An O atom (bonded to 1 In and 2 Zn at 1.83 to 2.11 Å) in low-density a-InGaZnO4 model with ρ = 5.24 g·cm⁻³ (pristine, quenched model 6) was studied in HSE06 on r²SCAN geometries (remark: such values missed their lab check; a learned potential made the glass), where its C_Q(¹⁷O) equals 5.36 MHz.

The reaction O-H* + HfCl4 → O-HfCl3* + HCl at a full inhibitor layer of (dimethylamino)trimethylsilane (bound by SiMe3(NMe2) + H* → SiC3H9* + C2H7N; 2.8 per nm²), less one molecule per cell, on amorphous SiO2 surface with an OH density of 4.1 nm⁻² (A = 1.45 nm², P = 10 Pa) was studied in transition-state theory on r²SCAN+rVV10 (remark: not checked against measurements; one patch of a glass that a learned potential made; the slab has a lower form; with estimated vibrations), where its log10 of the site-normalized net reaction rate in s⁻¹ at 150 °C, with competing channels neglected equals 2.7, its log10 of the site-normalized net reaction rate in s⁻¹ at 250 °C, with competing channels neglected equals 2.1 and its log10 of the site-normalized net reaction rate in s⁻¹ at 350 °C, with competing channels neglected equals 1.7.

Within r²SCAN+rVV10, Bi cluster with 4 atoms on Ru(0001) (lowest-energy 2D structure, lying flat) is found to have a shortest Bi-Bi internuclear distance in the cluster of 3.39 angstrom, a d_min(Ru_surf) of 2.68 angstrom, a cluster net charge from Bader analysis of 0.75 e, a total Hirshfeld spin moment of the cluster of 0.0 Bohr magnetons and an adhesion energy of the cluster to the support, without cluster relaxation energy (positive = attractive) of 14.04 eV.